## Ag2Al2STe3 (C2, #5), 1.5 GPa
HSE06 results
lowest optical phonon at the zone centre (negative if imaginary): 30.04 cm⁻¹

## NaSbW2O8 (I-4)
r2SCAN results
lowest optical phonon at the zone centre (negative if imaginary): -115.1 cm⁻¹

## NiPt5Cu4Ga2 (C2/m, #12), 4 GPa
PBEsol results
lowest optical phonon at the zone centre (negative if imaginary): 33.26 cm⁻¹

## Cs2KNaOI2 (Immm, #71), biaxially strained by +2.4% in the (001) plane
r2SCAN results
remark: doubtful: two programs disagree under PBEsol
lowest optical phonon at the zone centre (negative if imaginary): 22.29 cm⁻¹

## Cr3WSb8 (P422, #89), biaxially strained by -1.2% in the (110) plane
PBEsol results
lowest optical phonon at the zone centre (negative if imaginary): 60.93 cm⁻¹

## Al5P2As2Sb (Imm2)
PET-OMAD-S (machine-learned potential) results
lowest optical phonon at the zone centre (negative if imaginary): 62.54 cm⁻¹
mean lattice thermal conductivity at 300 K: 21.95 W/(m K)
mean lattice thermal conductivity at 300 K with a single isotope of each element: 22.09 W/(m K)

## Zr2TiAuN (P4/mmm, #123)
MACE-MPA-0 (machine-learned potential) results
lowest optical phonon at the zone centre (negative if imaginary): 74.79 cm⁻¹

## LaSbS2F2 (Pmn2_1, #31)
r2SCAN results
lowest optical phonon at the zone centre (negative if imaginary): -81.91 cm⁻¹
mean electronic relative permittivity: 5.692
long-wavelength refractive index (mean over directions): 2.386

## Hg5SSe4 (R3m, #160)
r2SCAN results
lowest optical phonon at the zone centre (negative if imaginary): 16.03 cm⁻¹

## BaTiNiAs2 (I-4m2, #119)
PET-OMat-S (machine-learned potential) results
lowest optical phonon at the zone centre (negative if imaginary): 81.69 cm⁻¹

## NbP2 (C2/m, #12)
PET-OMat-S (machine-learned potential) results
lowest optical phonon at the zone centre (negative if imaginary): 152.9 cm⁻¹

## Sn3SeS5 (P3m1), +1.5% biaxial strain in the (0001) plane, other dimensions held
rVV10 results
lowest optical phonon at the zone centre (negative if imaginary): 22.04 cm⁻¹

## Sr2BiF2 (I4/mmm, #139)
PBEsol results
lowest optical phonon at the zone centre (negative if imaginary): 71.00 cm⁻¹

## InAl3Sb4 (P3m1, #156)
SevenNet-l3i5 (machine-learned potential) results
lowest optical phonon at the zone centre (negative if imaginary): 29.32 cm⁻¹

## MgBeGe2As4 (I-4, #82), in the unit cell of MgBeSn2As4
PBEsol results
lowest optical phonon at the zone centre (negative if imaginary): 86.47 cm⁻¹

## SnGe5Si2 (Amm2, #38)
r2SCAN results
lowest optical phonon at the zone centre (negative if imaginary): 52.35 cm⁻¹